DFT results

crystal; system; functional; remark; result
Si(OCH3)2(CH2CH2CH3)–OCH3 in aqueous solution; before any attack on the bond shown by the dash; B3LYP-D4/C-PCM; -; Si(central)–O(leaving) bond length 1.646 angstrom
IrH(CO)3 adsorbed on IrAl(110) exposing both Al and Ir atoms; -; RPBE//rev-vdW-DF2; "the same calculation in rev-vdW-DF2 missed its lab check; some starts fell apart, so it may be short-lived"; E_f (vs. Ir(s), CH4(g), H2O(g), H2(g)) 4.58 eV
Br adsorbed on clean Cu(100), coverage 1.0 nm⁻²; 1.01 nm² cell; r2SCAN+rVV10; from a provisional projection; "initial mean ICOHP of intact Cu–Cu backbonds, surface Cu later bonded to 1 added Br -0.91 eV; average back-bond ICOHP to Cu after surface modification (unbroken bonds, surface Cu with 1 added Br) -0.85 eV"
initially bare m-HfO2(-111) at an oxygen replacement density of 5.3 nm⁻², with 2 Cl taking the place of each O; reaction O(surface) + 2 HCl(g) → 2 Cl(surface) + H2O(g), 1.31 nm² cell; r2SCAN+rVV10; "not checked against measurements; a rebuilt layer, which a real surface needn't reach"; "mean energy of reaction for building up this coverage from zero -1.12 eV; mean reaction energy between 3.1 nm⁻² and this coverage -0.16 eV"